amorphous InGaZnO4 with 6.9 OH per nm², band of the Si-O stretch of O bonded to Ga and Si (mixed with the Si-O stretch of OH bonded to Si; one mode per cell) at the reacting site after the step O-Si(SiCl3)Cl2* + H2O → O-Si(SiCl3)Cl(OH)* + HCl (earlier: Si2Cl6 binds at O-H and loses Cl as HCl; SiCl3 = trichlorosilyl), 1.2 nm² cell by rev-vdW-DF2 (remark: not checked against measurements; one small patch, and a learned potential made the glass; the product may have lower forms) → out-of-plane IR intensity per cell 46 km/mol
hydroxylated α-cristobalite SiO2(101) (single silanols, 4.9 OH/nm²), band of the bend of OH bonded to Al and Si (one mode per cell) at the reacting site after the step Al-O-H* + HfCl4 → Al-O-HfCl3* + HCl (earlier: AlMe3 monomer binds at O-H and loses Me as CH4, then H2O replaces the grafted group's Me with OH, releasing CH4 (twice)), 1.6 nm² supercell by r²SCAN+rVV10 (remark: such values missed their lab check in r2SCAN+rVV10; the product may have lower forms) → harmonic frequency 1213 1/cm, harmonic wavenumber with deuterium substituted for hydrogen 927 1/cm
Si2CN4 (Aea2), Sc on C's site by HSE (remark: less sure for a partly filled d or f shell; the carriers may be the host's own; a charge may not be stable; the host's gap may be too narrow; not checked against measurements) → (-1/-2) charge transition level above the VBM 4.51 eV, (-1/-2) charge transition level below the CBM 1.27 eV
β-Ga2O3, substitutional N impurity at the O site paired with a Ga vacancy, CN(Ga site) = 4 O at 1.84 Å on average, CN(O site) = 3 Ga at 1.87 Å on average, total moment 1 μ_B in the -1 charge state and 0 μ_B in the -2 charge state, using the metastable structure of the -2 charge state by HISS (remark: one charge is never the lowest (negative U); this method missed its lab check) → (-1/-2) charge transition level above the VBM 4.63 eV, (-1/-2) charge transition level below the CBM 0.76 eV
amorphous Ga-Zn oxide (Ga:Zn = 2:1), O atom (bonded to 3 Ga; 3.14 Å from the defect) at an O vacancy (charge +2; the missing O was bonded to 2 Ga and 1 Zn; nearest metals Ga at 2.0 Å, Ga at 2.3 Å, Zn at 2.5 Å, Ga at 3.1 Å and Ga at 3.4 Å) by r²SCAN (remark: such values missed their lab check; a learned potential made the glass; includes a lasting rearrangement of the glass) → ¹⁷O QCC (C_Q) 6.11 MHz, asymmetry parameter η of the electric field gradient tensor 0.57
SiO2/Si0.5Ge0.5(001) strained to Si, Si dangling bond (backed by two Si and one Ge, a model of the Pb1 centre) near the interface, 1.0 Å into the Si0.5Ge0.5 from interface 1, total charge -1, reaction: Si-H + H in a bond of the channel → bare Si + H2 by HISS (remark: one path at one site in one model; the bonds that change differ from those named; the same calculation in HSE06 missed its lab check) → energy of the initial state relative to the neutral dangling bond alone, H2 in the gas and an electron at the conduction edge of Si0.5Ge0.5 -0.21 eV, energy of the transition state relative to the neutral dangling bond alone, H2 in the gas and an electron at the conduction edge of Si0.5Ge0.5 1.24 eV
Ir(111), with a quarter layer of O in fcc hollows (2×2), C atom (bonded to 3 H and N; one of 6 alike) of intact adsorbed SiH(NMe2)3, coverage 0.98 per nm² by PBEsol ΔSCF on r²SCAN+rVV10 geometries (remark: not checked against measurements; at best metastable, as a reacted form is lower) → C 1s CLS (ref.: C bonded to 3 H and N in SiH(NMe2)3 gas, WF of adsorbate-free surface added) -0.24 eV
zinc-blende ZnS, diffusion of interstitial Ge, path: the lowest for long-range travel, charge 0 by DD-r²SCAN (remark: a rival form or path lies close; not checked against measurements) → pressure derivative of the migration barrier, dE_m/dP -4.4 Å^3, rate of change of the diffusion barrier with equibiaxial tensile strain in the (001) plane, lowest value over orientations 6 meV/%, highest slope of migration energy vs. tensile biaxial strain in the (001) plane among hop orientations 40 meV/%, lowest (signed) strain coefficient of the migration energy among orientations, under uniaxial tension along [110] -32 meV/%, upper limit over orientations of the slope of hopping barrier versus tensile strain, uniaxial loading along [110] 73 meV/%